Calculated properties

[r2SCAN] Ti at the Σ11 (113)[1-10] symmetric tilt grain boundary in fcc Rh, one solute atom per 0.84 nm² (remark: not checked against measurements): free-surface segregation energy, ΔE_seg^FS, relative to substitutional solute in bulk Rh, with the solute where cleavage leaves it (negative = segregation favored) = 0.03 eV
[HSE06 on r2SCAN geometries] amorphous In-Ga-Zn oxide (In:Ga:Zn = 3:1:1), O atom (bonded to 3 In and 1 Ga; 2.72 Å from the defect) at interstitial H (charge -1; as H on metal; nearest metals In at 1.8 Å, In at 2.2 Å, Ga at 2.9 Å, In at 3.0 Å and Zn at 3.7 Å) (remark: such values missed their lab check; a learned potential made the glass; usually not the lowest form at this charge; includes a lasting rearrangement of the glass): ¹⁷O C_Q = 1.84 MHz
[HSE06] c-elemental silicon, oxygen substitutional (remark: a less sure level): ε(0/-1) − Ev = 0.83 eV, Ec − ε(0/-1) = 0.31 eV; vs measured: Si (Fd-3m): defect level above the valence band = 0.41 eV (for O, acceptor), defect level below the conduction band = 0.16 eV (for O, acceptor (-/0), off-centre substitutional site)
[a collision-limit estimate on PBE0-D3(BJ)] gas-phase reaction ZrBr(NMe2)3 → ZrBr(NMe2)2 + NMe2 (remark: not checked against measurements): log10 of an upper bound on the high-pressure rate constant in s⁻¹ at 200 °C = -19.9, log10 of an upper bound on the high-pressure rate constant in s⁻¹ at 300 °C = -12.9, log10 of an upper bound on the high-pressure rate constant in s⁻¹ at 400 °C = -8.0
[r2SCAN] wurtzite Ga0.75Sc0.25N with 8.33% Lu on the cation sublattice, cell and ions relaxed to zero stress, single Ga32Sc12Lu4N48 SQS cell (remark: not checked against measurements): kt2 (electromechanical coupling) = 10.6 %
[PBEsol] Cl at the coincidence interface of Mo(110) with Ti-terminated TiN(111), one solute atom per 0.98 nm², matched at 14:13 surface cells, rotated by 0.8°, TiN strained by 0.2% and -2.7% (remark: not checked against measurements; an idealized interface, with no sites tried inside the TiN): impurity segregation energy from substitutional solution in bulk molybdenum, energetically most favourable site (negative if bound) = -1.34 eV
[r2SCAN on HSE06 geometries] h-boron nitride, vacancy on the boron sublattice, at the measured lattice, charge -2, spin 1/2, about Cs symmetry, nucleus: B with 3 N at 1.43 to 1.45 Å, 3.78 Å from the atom with the most spin, mean of 2 alike (remark: in a test radical the isotropic part was over 25% off the all-electron value): isotropic ¹¹B hyperfine coupling constant = 2.37 MHz, b(¹¹B) (A∥ = a + 2b) = 0.57 MHz
[r2SCAN] amorphous InGaZnO4, In atom (neighbours O at 2.08, 2.09, 2.14, 2.25, 2.30 and 2.47 Å; nearest metal Zn at 3.19 Å; 5.2 Å from the defect) at an O vacancy (charge +1; the missing O was bonded to 2 In, 1 Ga and 1 Zn; nearest metals Ga at 1.7 Å, In at 2.4 Å, Zn at 2.6 Å, In at 2.8 Å and Zn at 3.2 Å) (remark: not checked against measurements; a learned potential made the glass; this method's Ga and In couplings were 30 to 70% too small in two measured radicals; the isotropic part lacks core polarization; this form is never the stable one in HSE06): A_iso(¹¹⁵In) = 59.7 MHz, ¹¹⁵In HFCC (smallest-magnitude principal component) = 58.3 MHz, ¹¹⁵In hyperfine interaction along the principal axis of second-strongest coupling = 58.4 MHz, largest-magnitude principal value of the ¹¹⁵In hyperfine tensor = 62.3 MHz